Compound; Case; Theory; Remark; Result
bare W(110); "reaction ZrCp(NMe2)3 → Zr(C5H5)(NMe2)2* + NMe2* (ZrCp(NMe2)3 = (cyclopentadienyl)tris(dimethylamido)zirconium) at a full inhibitor layer of (dimethylamino)trimethylsilane (bound by SiMe3(NMe2) → SiC5H14N* + ½ H2; 2.0 per nm²), 1.48 nm² cell, gas at 10 Pa"; transition-state theory on r²SCAN+rVV10; "not checked against measurements; a product has no bond to the surface, and might desorb; an unconfirmed saddle; the inhibitors move aside, over an unknown barrier; the product can fall back, so it assumes a further step that takes 1 s; with estimated vibrations"; "log10 of the net rate per site in s⁻¹ at 150 °C, ignoring competing reactions -30.0; log10 of the net rate per site in s⁻¹ at 250 °C, ignoring competing reactions -25.6; log10 of the net rate per site in s⁻¹ at 350 °C, ignoring competing reactions -24.0"
amorphous SiO2 with 4.1 OH per nm²; "reaction O-H* + Mo(MeCp)(CO)2(NO) → O-Mo(CO)2(NO)* + MeCpH (Mo(MeCp)(CO)2(NO) = dicarbonyl(methylcyclopentadienyl)(nitrosyl)molybdenum) at a full inhibitor layer of acetic acid (bound by AcOH + OH* → C2H3O2* + H2O; 3.4 per nm²), less one molecule per cell,, 1.45 nm² cell, gas at 10 Pa"; transition-state theory on optB88-vdW//r²SCAN+rVV10; "not checked against measurements; a higher saddle may lie on the way; an unconfirmed saddle; one patch of a glass that a learned potential made; the slab has a lower form; with estimated vibrations"; "log10 of the net rate per site in s⁻¹ at 150 °C, ignoring competing reactions -9.5; log10 of the net rate per site in s⁻¹ at 250 °C, ignoring competing reactions -8.0; log10 of the net rate per site in s⁻¹ at 350 °C, ignoring competing reactions -6.9"
a-Ta2O5 (4.7 OH nm⁻²) bearing Mo(cht)(CO)2* from Mo(cht)(CO)3 → Mo(cht)(CO)2* + CO; reaction Mo(cht)(CO)2* + H2 → Mo(cht)(CO)2(H2) (which leaves the surface), 1.27 nm² periodic slab, gas held at 10 Pa; transition-state theory on HSE06-D3(BJ)//r²SCAN+rVV10; "not checked against measurements; one patch of a glass that a learned potential made; the slab has a lower form"; "log10 of the net rate per site in s⁻¹ at 150 °C, ignoring competing reactions -8.2; log10 of the net rate per site in s⁻¹ at 250 °C, ignoring competing reactions -4.8; log10 of the net rate per site in s⁻¹ at 350 °C, ignoring competing reactions -2.7; log10 of the net rate per site in s⁻¹ at 450 °C, ignoring competing reactions -1.5"
amorphous HfO2 surface with an OH density of 6.7 nm⁻²; "reaction O-H* + Hf(MeCp)2Me(OMe) → O-Hf(MeCp)2Me* + MeOH (Hf(MeCp)2Me(OMe) = methoxo(methyl)bis(methylcyclopentadienyl)hafnium) at a full inhibitor layer of ethanol (bound by EtOH + OH* → C2H5O* + H2O; 5.9 per nm²), less one molecule per cell,, 1.19 nm² periodic slab, gas held at 10 Pa"; transition-state theory on r²SCAN+rVV10; "not checked against measurements; a spectator ligand has slipped on or left its metal; one patch of a glass that a learned potential made; with estimated vibrations"; "log10 of the net rate per site in s⁻¹ at 150 °C, ignoring competing reactions -27.1; log10 of the net rate per site in s⁻¹ at 250 °C, ignoring competing reactions -22.7; log10 of the net rate per site in s⁻¹ at 350 °C, ignoring competing reactions -19.7"
hydroxylated wurtzite ZnO(0001) (5.6 bridging OH/nm²); "reaction [C6H6N]* + HfCl4 → Cl* + [C6H6N]HfCl3 at a full inhibitor layer of aniline (bound by aniline + OH* → C6H6N* + H2O; 4.9 per nm²), less one molecule per cell,, 1.44 nm² periodic slab, gas held at 10 Pa"; transition-state theory on HSE06-D3(BJ)//r²SCAN+rVV10; "not checked against measurements; from a constrained structure, not a true saddle; in the adsorbed product the ligand only bridges to the surface; the constraint may raise the top; the polar slab has an unscreened field; with estimated vibrations"; "log10 of the net rate per site in s⁻¹ at 150 °C, ignoring competing reactions -6.6; log10 of the net rate per site in s⁻¹ at 250 °C, ignoring competing reactions -5.6; log10 of the net rate per site in s⁻¹ at 350 °C, ignoring competing reactions -4.8"
bare Ru(0001); "reaction Ru(EtCp)2 → C14H17Ru* + H* (by C-H scission; Ru(EtCp)2 = bis(ethylcyclopentadienyl)ruthenium) at a full inhibitor layer of pinacolborane (bound by HBpin → BC6H12O2* + ½ H2; 2.5 per nm²), 1.57 nm² cell, gas at 10 Pa"; transition-state theory on r²SCAN+rVV10; "not checked against measurements; assumes that the H is carried off; with estimated vibrations"; "log10 of the net rate per site in s⁻¹ at 150 °C, ignoring competing reactions -12.1; log10 of the net rate per site in s⁻¹ at 250 °C, ignoring competing reactions -10.1; log10 of the net rate per site in s⁻¹ at 350 °C, ignoring competing reactions -8.7"
a-MoO3 surface (4.1 OH nm⁻²) representing the native oxide of molybdenum; "reaction [C2H3O2]* + MoCl5 → Cl* + [C2H3O2]MoCl4* at a full inhibitor layer of acetic acid (bound by AcOH + OH* → C2H3O2* + H2O; 4.1 per nm²), less one molecule per cell,, 1.46 nm² periodic slab, gas held at 10 Pa"; transition-state theory on rev-vdW-DF2//r²SCAN+rVV10; "not checked against measurements; a structure isn't fully relaxed; an unconfirmed saddle; one patch of a glass that a learned potential made; the product can fall back, so it assumes a further step that takes 1 s; the reference layer relaxed to a lower form; with estimated vibrations"; "log10 of the net rate per site in s⁻¹ at 250 °C, ignoring competing reactions -8.2; log10 of the net rate per site in s⁻¹ at 400 °C, ignoring competing reactions -9.4; log10 of the net rate per site in s⁻¹ at 550 °C, ignoring competing reactions -10.1"
Ge(100)-(2×1), with one H on each dimer atom; reaction aniline → NHPh* + H* (by N-H scission), 1.28 nm² cell, gas at 10 Pa; transition-state theory on r²SCAN+rVV10; "this method missed its lab check on sticking probabilities; the product can fall back, so it assumes a further step that takes 1 s"; "log10 of the net rate per site in s⁻¹ at 150 °C, ignoring competing reactions -13.4; log10 of the net rate per site in s⁻¹ at 250 °C, ignoring competing reactions -13.5; log10 of the net rate per site in s⁻¹ at 350 °C, ignoring competing reactions -13.5; log10 of the net rate per site in s⁻¹ at 450 °C, ignoring competing reactions -13.5"
disordered RuO2 layer on Ru(0001), with 3.8 OH per nm² (a model of ruthenium's native oxide); "reaction O-H* + Hf(NMe2)4 → O-Hf(NMe2)3* + HNMe2 (Hf(NMe2)4 = tetrakis(dimethylamido)hafnium) at a full inhibitor layer of pyridine (bound by pyridine → pyridine*; 1.9 per nm²), less one molecule per cell,, 1.57 nm² cell, gas at 10 Pa"; transition-state theory on r²SCAN+rVV10; "not checked against measurements; from a constrained structure, not a true saddle; one patch of a glass that a learned potential made; with estimated vibrations"; "log10 of the net rate per site in s⁻¹ at 150 °C, ignoring competing reactions 4.1; log10 of the net rate per site in s⁻¹ at 250 °C, ignoring competing reactions 4.1; log10 of the net rate per site in s⁻¹ at 350 °C, ignoring competing reactions 4.0"
clean (110) facet of Cu; "reaction [C6H6N]* + MoCl5 → Cl* + [C6H6N]MoCl4* at a full inhibitor layer of aniline (bound by aniline → C6H6N* + ½ H2; 3.7 per nm²), 1.08 nm² periodic slab, gas held at 10 Pa"; transition-state theory on r²SCAN+rVV10; "not checked against measurements; a lower path may exist; an unconfirmed saddle; each molecule is taken to wait as the bound ion; the adsorbed precursor is ionized, so this holds only at about one per cell; the product can fall back, so it assumes a further step that takes 1 s; with estimated vibrations"; "log10 of the net rate per site in s⁻¹ at 250 °C, ignoring competing reactions -0.5; log10 of the net rate per site in s⁻¹ at 400 °C, ignoring competing reactions -2.8; log10 of the net rate per site in s⁻¹ at 550 °C, ignoring competing reactions -4.9"
Si(100)-(2×1), with one H on each dimer atom, carrying the product of Si-H* + Ru(C6H6)(chd) → Si-Ru(C6H6)(chd·H)*; reaction Ru(C6H6)(chd·H)* + H2 → RuH(C6H6)* + chd·H2, 1.18 nm² periodic slab, gas held at 10 Pa; transition-state theory on rev-vdW-DF2//r²SCAN+rVV10; "not checked against measurements; a higher saddle may lie on the way; a lower path may exist; the saddle covers only part of the step"; "log10 of the net rate per site in s⁻¹ at 150 °C, ignoring competing reactions -7.3; log10 of the net rate per site in s⁻¹ at 250 °C, ignoring competing reactions -5.1; log10 of the net rate per site in s⁻¹ at 350 °C, ignoring competing reactions -3.7; log10 of the net rate per site in s⁻¹ at 450 °C, ignoring competing reactions -2.6"
clean TiN (100) facet; "reaction C2F3O2* → C2F3O* + O* at a full inhibitor layer of CF3COOH (bound by CF3COOH → C2O2F3* + ½ H2; 5.6 per nm²), surface cell area 1.78 nm²"; transition-state theory on optB88-vdW//r²SCAN+rVV10; "r2SCAN+rVV10 missed its lab check on layers' densities and losses; faster ways of decomposing weren't searched; the loss may only thin the layer; the product can fall back, so it assumes a further step that takes 1 s; the products may lie far above their lowest places; with estimated vibrations"; "log10 of the net rate per site in s⁻¹ at 150 °C, ignoring competing reactions -27.0; log10 of the net rate per site in s⁻¹ at 250 °C, ignoring competing reactions -21.9; log10 of the net rate per site in s⁻¹ at 350 °C, ignoring competing reactions -18.4; log10 of the net rate per site in s⁻¹ at 450 °C, ignoring competing reactions -15.9"
native oxide of tungsten, modeled as amorphous WO3 with 4.1 OH per nm²; "reaction MoCl5 → MoCl4* + Cl* at a full inhibitor layer of 3-hexyne (bound by hexyne + H* → C6H11*; 2.7 per nm²), less one molecule per cell,, 1.46 nm² periodic slab, gas held at 10 Pa"; transition-state theory on HSE06-D3(BJ)//r²SCAN+rVV10; "not checked against measurements; one patch of a glass that a learned potential made; the product can fall back, so it assumes a further step that takes 1 s; with estimated vibrations"; "log10 of the net rate per site in s⁻¹ at 250 °C, ignoring competing reactions -3.8; log10 of the net rate per site in s⁻¹ at 400 °C, ignoring competing reactions -5.9; log10 of the net rate per site in s⁻¹ at 550 °C, ignoring competing reactions -7.3"
OH-terminated wz-CoO(0001), 5.7 bridge-bonded OH per nm², a model for cobalt's native oxide; "reaction C4H9S* → C4H8 + SH* at a full inhibitor layer of butanethiol (bound by BuSH + OH* → C4H9S* + H2O; 5.7 per nm²), surface cell area 1.40 nm²"; transition-state theory on rev-vdW-DF2//r²SCAN+rVV10; "r2SCAN+rVV10 missed its lab check on layers' densities and losses; a lower path may exist; a structure isn't fully relaxed; this method nearly closes the oxide's gap"; "log10 of the net rate per site in s⁻¹ at 150 °C, ignoring competing reactions -7.2; log10 of the net rate per site in s⁻¹ at 250 °C, ignoring competing reactions -3.2; log10 of the net rate per site in s⁻¹ at 350 °C, ignoring competing reactions -0.5; log10 of the net rate per site in s⁻¹ at 450 °C, ignoring competing reactions 1.5"
clean (110) facet of Mo; "reaction C8H20NSi* → CH2* + C7H18NSi* at a full inhibitor layer of butyl(dimethylamino)dimethylsilane (bound by SiMe2(nBu)(NMe2) → SiC8H20N* + ½ H2; 2.0 per nm²), surface cell area 1.54 nm²"; transition-state theory on r²SCAN+rVV10; "this method missed its lab check on layers' densities and losses; an unconfirmed saddle; faster ways of decomposing weren't searched; the product can fall back, so it assumes a further step that takes 1 s; the products may lie far above their lowest places; with estimated vibrations"; "log10 of the net rate per site in s⁻¹ at 150 °C, ignoring competing reactions 3.6; log10 of the net rate per site in s⁻¹ at 250 °C, ignoring competing reactions 2.9; log10 of the net rate per site in s⁻¹ at 350 °C, ignoring competing reactions 2.4; log10 of the net rate per site in s⁻¹ at 450 °C, ignoring competing reactions 2.1"